At the HSE06 level, Mgᵢ diffusion in diamond (C) (path: the lowest for long-range travel, charge +2) (remark: the same calculation in r2SCAN missed its lab check) shows a ΔP_min, lowest principal value of the transition-state elastic dipole tensor less the orientational average of the ground-state one (P > 0 for expansion) of -24.2 eV, a middle principal value of the elastic dipole difference between the transition state and the orientational average of the ground state, positive for expansion of 17.8 eV and a max. principal value of the migration dipole tensor, transition state minus orientational average of the ground state (> 0 for expansion) of 17.8 eV.